First-principles data

RPBE run on a single Ir adatom at a B step (with a triangular microfacet) of Pd(111) (remark: the same calculation in r2SCAN+rVV10 missed its lab check on metal adatoms; the adatom is metastable, as it's lower once it enters or rearranges the surface; the slab's magnetism may be an artefact) finished: E_ads at the step foot (vs. free atom, negative = bound) = -4.729 eV